Simulation summary

According to r²SCAN, CaIn2Te3S (C2) has a hole mass (harmonic mean over directions) of 0.570 m_e.
At the r²SCAN+rVV10 level, orthorhombic PbGeSn2Se3Te (Amm2) shows a hole mass (harmonic mean over directions) of 0.213 m_e.
At the EV93 level, monoclinic Pb5CdS6 (C2/m) shows a hole mass (harmonic mean over directions) of 0.516 m_e.
According to r²SCAN+rVV10, ZnAlAsS (R3m) has a hole mass (harmonic mean over directions) of 0.300 m_e.